Computed values

Q: What does PBEsol (partly with r²SCAN force constants) + T-matrix and Boltzmann transport give for Sn replacing C in 4H-SiC (4H, C(h) site, q = +1, S = 1/2, n_def = 1×10²⁰ cm⁻³, no phonon-carrier scattering) (remark: the same calculation in r2SCAN missed its lab check on dopants that give free carriers; leaves out scattering by the defect's spin or reorientation; rough, as its electronic state depends on the k-points; sensitive to a small gap between the defect's levels)?
A: The average phonon-defect scattering rate at 2 THz due to the mass difference only is 1.6 ns⁻¹, the average phonon-defect scattering rate at 3 THz due to the mass difference only is 13 ns⁻¹, the average phonon-defect scattering rate at 4 THz due to the mass difference only is 110 ns⁻¹, the average phonon-defect scattering rate at 6 THz due to the mass difference only is 220 ns⁻¹, the average phonon-defect scattering rate at 8 THz due to the mass difference only is 70 ns⁻¹ and the average phonon-defect scattering rate at 12 THz due to the mass difference only is 83 ns⁻¹.